DFT results

According to HSE06, a neutral tellurium vacancy (site 1 of 5) in Mg₃Cd₃SeTe₅ [P3m1] (supercell of 36 atoms) has a calculated widest gap in the density of states around EF of 1.659 eV and a calculated HOMO-LUMO gap of 1.659 eV.